{"formula": "Zr2VNi4Si4", "sg": "Imm2", "xc": "GGA-PBEsol", "volume [Å³ per atom]": 13.3}
{"formula": "RbMgCuTe2", "sg": "I-4m2", "xc": "HSE", "volume [Å³ per atom]": 30.5}
{"formula": "Sc4TiMnNi6", "sg": "P-3m1", "xc": "PET-OMat-S (machine-learned potential)", "volume [Å³ per atom]": 14.6}
{"formula": "TiRhCoGa", "sg": "F-43m", "xc": "HSE", "remark": "not the ground state", "volume [Å³ per atom]": 13.5}